Compound & Symmetry & Case & Functional & Result \\
\hline
Mn₂PdAl₂B₂ & Cmmm & double counting: fixed, bands: r2scan, kelvin: 600 & r²SCAN+DMFT at 600 K with a fixed double counting, paramagnetic, with an assumed rate for phonons & DMFT resistivity at 600 K 100 μΩ cm \\
BaPdP₂O₇ & C2/c & - & r²SCAN+rVV10 & calculated bandgap 2.08 eV \\